We ran r2SCAN on Mo on C's site in Si2CN4 [Aea2] and found that its dNN(Mo–N) at q = +2 is 1.72 Å, its Mo off-site displacement, q = +2 is 1.20 Å, its dNN(Mo–N) at q = +1 is 1.73 Å, its Mo off-site displacement, q = +1 is 1.02 Å, its dNN(Mo–N) at q = 0 is 1.74 Å and its Mo off-site displacement, q = 0 is 1.21 Å.